DFT results

## beta-silicon carbide, Ge substitutional on C
DD-RSH-CAM results
(+1/0) CTL above the VBM: 0.61 eV
(+1/0) CTL below the CBM: 1.84 eV

## cobalt [P6_3/mmc], Ag_Co at a basal <a>-type edge dislocation, b = 1/3⟨11-20⟩, ξ ∥ ⟨1-100⟩, gliding on (0001), periodic images of the defect 8.7 Å apart along the line
RPBE results
shortest interatomic distance to Ag in the bulk crystal: 2.59 Å
Löwdin partial charge of Ag in bulk material: 0.34 e
local magnetic moment of Ag in the bulk host (Hirshfeld partitioning): 0.04 μB

## the aqueous reaction Si(OH)2(OSiH3)(CH2CH2CH3) + HF → SiF(OH)2(CH2CH2CH3) + SiH3(OH), undissociated molecules at 1 mol/L in pure water, no explicit solvent
DLPNO-CCSD(T)/CBS//B3LYP-D4 plus ωB97M-V/SMD solvation results
remark: checked against only a few measurements; the continuum hydrates HF too weakly
Gibbs free energy of reaction at 25 °C: -30.7 kJ mol⁻¹

## zinc sulphide [F-43m], vacancy-type Frank partial dislocation, Burgers vector b = 1/3⟨111⟩, dislocation line ∥ ⟨110⟩, stacking fault plane (111), most stable core found, periodic dipole array, core–core distance 19 Å
r2SCAN meta-GGA results
remark: not checked against measurements
minimum Zn-S bond length in the S core: 2.27 Å
maximum Zn–S bond length at the S core: 2.47 Å
S-S bond length at the S core: 2.07 Å

## gas-phase dissociative attachment (e + In(SH)2 → SH⁻ + In(SH))
PBE0-D3(BJ)//ωB97X-D3(BJ) results
remark: not checked against measurements
Eth (thermochemical, 0 K): -0.72 eV

## tantalum cluster containing 4 atoms, supported on aluminum(111), energetically preferred flat adsorption geometry
r2SCAN+rVV10 results
closest Ta···Ta contact within the cluster: 2.54 Å
d_min to surface Al: 2.56 Å
sum of the Hirshfeld spin moments of the cluster atoms: 0.0 μB
cluster adhesion energy referenced to the unrelaxed gas-phase cluster in its supported shape (positive means bound): 10.98 eV

## tetragonal Pt3Al [P4/mbm], geometry optimized at the r²SCAN level
LAK + Boltzmann transport with a constant mean free path results
remark: the same calculation in r2SCAN missed its lab check; the mean Hall coefficient's sign depends on the scattering that is assumed
ordinary Hall coefficient R0 at 295 K in a weak field parallel to a (negative for electron-like carriers): -1.62 ×10⁻¹⁰ m³/C
normal Hall coefficient at 295 K in a weak magnetic field parallel to c (negative for n-type conduction): 0.452 ×10⁻¹⁰ m³/C
direction-averaged ordinary low-field Hall coefficient RH at 295 K (negative for electrons): -0.931 ×10⁻¹⁰ m³/C

## a free-standing (110) film of 3 cation layers cut from tetragonal (P42/nmc) ZrO2, indexed on a 3.6 × 3.6 × 5.2 Å cell, bare
r2SCAN on r2SCAN+rVV10 geometries results
remark: not checked against measurements; the film left that phase as it relaxed, and what it became depends on the search
slab energy in excess of the bulk crystal divided by the total area of both surfaces: 1.348 J/m2
energy measured from that of the bulk P21/c monoclinic structure: 821.9 meV per cation
magnitude of the vacuum-level step across the film: 0.02 eV

## scandium-doped wurtzite AlN (50% of cation sites), (0001) monodomain film, in-plane biaxial strain +1%, a single quasi-random Al24Sc24N48 configuration
r2SCAN meta-GGA results
remark: not checked against measurements
piezoelectric modulus e33: 4.17 C/m²
piezoelectric modulus e31: -0.90 C/m²
piezoelectric modulus e15: -0.07 C/m²
effective piezoelectric stress coefficient e31,f of a clamped film: -5.69 C/m²

## the intermediate in the aqueous cleavage of the Si-O bond of Si(NHSiH3)2(OH)-OSiH3 (a cluster model of silicon oxynitride) by OH⁻, 3 further explicit waters, etchant at 1 mol/L, associative path; at this point: adduct
ωB97M-V/SMD//B3LYP-D4 results
WBI(Si–O_leaving): 0.49
partial charge on the central Si from IAO population analysis: 1.76 e
partial charge on the leaving oxygen from intrinsic atomic orbital analysis: -1.02 e

## W [Im-3m], step along [001] on the (110) surface, unreconstructed, one layer high, from the vicinal (320) surface with terraces 11.2 Å wide
DFT (PBEsol) results
remark: the same calculation in r2SCAN+rVV10 missed its lab check
step energy per repeat unit along the edge: 941 meV
formation energy per unit length of step edge: 298.1 meV/Å

## gaseous SnH3(SMe), name: trihydrido(methanethiolato)tin
ωB97M-V without VV10//ωB97X-D3(BJ) results
remark: not checked against measurements
average static electronic dipole polarizability: 11.4 Å3

## β-ZrF4(100), reaction Zr* + 4 F* + pyridine(g) → Zr vacancy + ZrF4(py)(g) (py = pyridine) at a top Zr atom (originally bonded to 6 F), 1.54 nm² cell
HSE06-D3(BJ)//r2SCAN+rVV10 results
remark: not checked against measurements
total reaction energy per atom removed: 2.03 eV

## amorphous SiO2 bearing 4.1 silicon-bound CH3 groups per square nanometer, C atom (in a molecule with no bond to the surface; bonded to N and 2 C; C-N 1.36 Å, C-C 1.39 to 1.41 Å) of intact adsorbed benzotriazole, coverage 0.69 × 10¹⁴ cm⁻²
PBEsol ΔSCF on r2SCAN+rVV10 geometries results
remark: not checked against measurements; one small patch, and a learned potential made the glass
core-level C 1s binding-energy shift (relative to C bonded to N and 2 C in gaseous benzotriazole, 1.36, 1.39 and 1.41 Å from its heavy neighbours): -1.37 eV

## loss of one H atom from adsorbed CH2CHOH to the Rh(111) surface, leaving CH2COH* and H*
rev-vdW-DF2 results
d(C–H) at the transition state for the bond being cleaved: 1.48 Å
magnitude of the imaginary vibrational wavenumber at the saddle point, slab kept rigid: 706 cm^-1
total net Bader charge of the adsorbed species in the TS geometry: -0.05 e
E_ZPE(TS) − E_ZPE(IS): -0.15 eV

## magnesium oxide, Nb substitutional on Mg, defect charge +3, concentration 1e20 cm⁻³, carrier-phonon scattering not included
HSE06 (partly with r2SCAN force constants) + T-matrix and Boltzmann transport results
remark: the same calculation in r2SCAN missed its lab check on dopants that give free carriers
average defect scattering rate of 2 THz phonons from mass contrast alone: 1.0 ns⁻¹
average defect scattering rate of 3 THz phonons from mass contrast alone: 9.8 ns⁻¹
average defect scattering rate of 4 THz phonons from mass contrast alone: 100 ns⁻¹
average defect scattering rate of 6 THz phonons from mass contrast alone: 100 ns⁻¹
average defect scattering rate of 8 THz phonons from mass contrast alone: 31 ns⁻¹
average defect scattering rate of 12 THz phonons from mass contrast alone: 20 ns⁻¹